Formula & Case & Theory & Result \\
\hline
β-Si3N4(0001) with 6.0 NH2 and 6.0 NH per nm² & etch step (*N)2(*NH)Si(NH2) + HF(g) + H2O(g) → (*N)(*NH)SiF(NH2) + *NH + H2O(g) (HF breaking the Si-N back bond (to *N), with H2O as the proton's relay), 1.50 nm² cell & r²SCAN+rVV10 & Si-F distance of the newly formed bond in the product 1.63 angstrom; N-H distance of the newly formed bond in the product 1.01 angstrom \\
H/Si(110) at a coverage of one H on every top-layer Si atom & etch step (*Si)(*SiH)2SiF + HF(g) + NH3(g) → (*SiH)2SiF2 + *SiH + NH3(g) (HF breaking the Si-Si back bond, with NH3 as the proton's relay), 1.25 nm² cell & r²SCAN+rVV10 & product Si-F bond length (new bond) 1.60 angstrom; product Si-H bond length (new bond) 1.49 angstrom \\
α-quartz SiO2(0001) with a silanol number of 9.7 OH/nm² (all geminal) & etch step (*O)2SiF2 + ClF3(g) → (*O)SiF3 + *OClF2 (ClF3 breaking the Si-O back bond), 1.44 nm² cell & r²SCAN+rVV10 & product Si-F bond length (new bond) 1.58 angstrom; product O-Cl bond length (new bond) 1.74 angstrom \\